Calculated properties

Calculations on Ag6W3O8(TeO3)4 (space group C2/c) with DFT (r2SCAN) yield a formation enthalpy of -1.29 eV per atom. Calculations on CeAgCl6 (space group C2/m) with r2SCAN+rVV10 yield a formation enthalpy of -1.57 eV per atom. With r2SCAN+rVV10, we obtain for KCuThSe3 (space group Cmcm) a formation enthalpy of -1.53 eV per atom. With DFT (r2SCAN), we obtain for NaCaPt2P2 (space group Pmc21) a formation enthalpy of -0.99 eV per atom. With DFT (r2SCAN), we obtain for FeRh9Ga2 (space group P4/mmm) a formation enthalpy of -0.23 eV per atom. With DFT (r2SCAN), we obtain for K3TlLa2O6 (space group C2/m) a formation enthalpy of -2.26 eV per atom. With DFT (r2SCAN), we obtain for KAm2F8 (space group C2/m) a formation enthalpy of -3.69 eV per atom. Calculations on RbKPuO4 (space group Cmcm) with r2SCAN+U yield a formation enthalpy of -2.45 eV per atom.